Computed values

grossular (Ca3Al2Si3O12), point defect Va(Ca), under the most favorable growth conditions for the defect by r2SCAN with HSE06 band edges (remark: further charges may be stable) -> defect formation energy with EF halfway between the VBM and CBM 0.71 eV